First-principles data

With DFT-r2SCAN, we obtain for FeCo2Pd2 in P-1, no. 2 an electronic DOS in a window of about ±0.4 eV centered on the Fermi energy of 0.824 states/eV per atom, a spin polarisation in the vicinity of the Fermi level of -69.15 % and a highest spin magnetic moment among all atomic sites of 3.026 μ_B.

With N12, we obtain for substitutional Cd on the In site (site 3 of 3) in Ca2In8Ga in Cmmm, no. 65 (1 of 24 replaced) an electronic DOS in a window of about ±0.4 eV centered on the Fermi energy of 0.472 states/eV per atom.

Calculations on substitutional Bi on the Sb site in Sr4SbTe3 in Pm-3m, no. 221 (1 of 4 replaced) with DFT-r2SCAN yield an electronic DOS in a window of about ±0.4 eV centered on the Fermi energy of 0.528 states/eV per atom.

Calculations on substitutional Ag on the Zn site in BaCaZn in P4/nmm, no. 129 (1 of 8 replaced) with vdW-DF2 yield an electronic DOS in a window of about ±0.4 eV centered on the Fermi energy of 1.049 states/eV per atom.

Calculations on the neutral Zn vacancy (site 4 of 7) in CaPdZn11 in P-1, no. 2 (supercell size: 26 atoms) with DFT-r2SCAN yield an electronic DOS in a window of about ±0.4 eV centered on the Fermi energy of 0.324 states/eV per atom.

With optB88-vdW, we obtain for a neutral Ta-on-W antisite (site 4 of 6) in TaNbW14 in Cmmm (32-atom cell) an electronic DOS in a window of about ±0.4 eV centered on the Fermi energy of 0.421 states/eV per atom.

With r2SCAN+SOC, we obtain for substitutional Br on the C site in Ti3AlC in R-3m, no. 166 (1 of 7 replaced) an electronic DOS in a window of about ±0.4 eV centered on the Fermi energy of 0.795 states/eV per atom.

Calculations on Ir2RhPt in P4/mmm with DFT-r2SCAN yield an electronic DOS in a window of about ±0.4 eV centered on the Fermi energy of 1.261 states/eV per atom.

Calculations on In substituting for Ge (next to 4 Sn) in Sn5Ge7 in P3 (1 in 21) with DFT (LDA) yield an electronic DOS in a window of about ±0.4 eV centered on the Fermi energy of 0.158 states/eV per atom.

Calculations on substitutional Zn on the Pt site (site 3 of 4) in Pt9AlSn2 in P4/mmm, no. 123 (1 of 36 replaced) with r2SCAN+rVV10 yield an electronic DOS in a window of about ±0.4 eV centered on the Fermi energy of 0.340 states/eV per atom.

Calculations on RuNi4Al5 in P4/mmm with vdW-DF2 yield an electronic DOS in a window of about ±0.4 eV centered on the Fermi energy of 0.476 states/eV per atom.

With HSEsol, we obtain for Ti2ZnN MAX phase an electronic DOS in a window of about ±0.4 eV centered on the Fermi energy of 0.337 states/eV per atom.